[PET-MAD corrected by r2SCAN, by classical dynamics at 300 K] HfTi2N4 in Cmcm, temperature: 1600: linear thermal expansion at 300 K in dynamics under a potential corrected by DFT = 10.5 10⁻⁶/K